## nickel disilicide [#225], under an applied pressure of 6 GPa
DFT (r2SCAN) results
lowest q = 0 optical phonon frequency ν_opt (minus sign if imaginary): 340.3 1/cm
λ_ep: 0.252
conduction-electron mean free path at 300 K: 15.32 nm